{"compound": "V_O defect in the interface region of HfO2 on Ge(001)", "system": "0.4 Å into amorphous HfO2 from interface 1, the upper Ge(001) face against HfO2", "method": "HSE06", "remark": "one site in one model; a metastable level; includes a wider rearrangement of the stack; this method missed its lab check", "defect level (-1/-2) above E_V of germanium [eV]": 0.57}